Calculated properties

## ZrNiF6 in Fm-3m
r2SCAN+U results
electron effective mass m*: 45.00 mₑ

## NaSCN in Pnma
r2SCAN meta-GGA results
electron effective mass m*: 1.50 mₑ

## Cs2CeCo2O6 in R-3m
r2SCAN+U results
electron effective mass m*: 25.00 mₑ

## RuFe2Br8 in C2/m
r2SCAN+U+rVV10 results
electron effective mass m*: 6.30 mₑ

## BaMnO2 in Pnma
r2SCAN+U results
electron effective mass m*: 0.75 mₑ

## AuTlI3 in C2/m
r2SCAN+rVV10 results
electron effective mass m*: 0.35 mₑ

## Rb2Ge2S5 in C2/c
r2SCAN+rVV10 results
electron effective mass m*: 0.91 mₑ

## Ir2TaScSb2 in Pmn2_1
r2SCAN meta-GGA results
electron effective mass m*: 0.65 mₑ

## SnLi2Na4O5 in I4mm
r2SCAN meta-GGA results
electron effective mass m*: 0.45 mₑ

## RuTlF5 in C2/c
r2SCAN meta-GGA results
electron effective mass m*: 15.00 mₑ

## PtRb2I2Br4 in I4/mmm
r2SCAN+rVV10 results
electron effective mass m*: 0.42 mₑ

## SrZn(CN2)2 in Cmcm
r2SCAN meta-GGA results
electron effective mass m*: 1.00 mₑ

## NaSr2AcS4 in P2/m
r2SCAN+rVV10 results
electron effective mass m*: 0.49 mₑ

## Mn3La2Sb3O14 in C2/m
r2SCAN+U results
electron effective mass m*: 2.20 mₑ

## LiSeF5 in Cc
r2SCAN meta-GGA results
electron effective mass m*: 3.40 mₑ

## Ba2AgSi3 in Fddd
HSE06+SOC results
electron effective mass m*: 0.78 mₑ

## C14H14ClNO4 in P-1
r2SCAN+rVV10 results
electron effective mass m*: 4.00 mₑ

## InSrF5 in C2/c
r2SCAN meta-GGA results
electron effective mass m*: 0.58 mₑ

## HfTe5 in Cm
r2SCAN+rVV10 results
electron effective mass m*: 0.17 mₑ

## Ga(SO4)F in P-1
r2SCAN meta-GGA results
electron effective mass m*: 0.60 mₑ

## IrCoTi2Sb2 in Pm
r2SCAN meta-GGA results
electron effective mass m*: 3.10 mₑ

## Li2CePN in I4/mcm
r2SCAN meta-GGA results
electron effective mass m*: 0.71 mₑ

## C11H15BF2 in P-1
r2SCAN+rVV10 results
electron effective mass m*: 3.70 mₑ

## KRb2CsSb2O5 in Cm
r2SCAN meta-GGA results
electron effective mass m*: 1.50 mₑ

## C20H24N2O6S2 in P-1
r2SCAN+rVV10 results
electron effective mass m*: 4.20 mₑ

## GaAuTe in P2_1/c
r2SCAN+rVV10 results
electron effective mass m*: 0.16 mₑ

## Ca2Mg3H10 in C2/m
r2SCAN meta-GGA results
electron effective mass m*: 0.81 mₑ

## C26H24N2O10S2Zn in P-1
r2SCAN+rVV10 results
electron effective mass m*: 17.00 mₑ

## Cs3Pu2Cl8 in P-1
r2SCAN+rVV10 results
electron effective mass m*: 12.00 mₑ

## TlLi2F5 in Cmcm
r2SCAN meta-GGA results
electron effective mass m*: 0.84 mₑ

## hexagonal Y(OH)3 in P63/m
r2SCAN meta-GGA results
electron effective mass m*: 0.63 mₑ

## Cr2MgF12 in P-1
r2SCAN+U+rVV10 results
electron effective mass m*: 9.70 mₑ